First-principles data

α-cristobalite SiO2(101) with 4.9 single silanols per nm², C atom (in C6H18SbSi2Sn; bonded to 3 H and Si; one of 6 alike) of the adsorbed product of the step O-SnCl* + Sb(SiMe3)3 → O-Sn(Sb(SiMe3)2)* + SiMe3Cl (earlier: SnCl2 binds at O-H and loses Cl as HCl), coverage 0.61 per nm² by r²SCAN+rVV10 (remark: the product may have lower forms) => bond length C-H 1.09 Å, bond length C-Si 1.88 Å, height above the adsorbate-free surface's top heavy atom 4.3 Å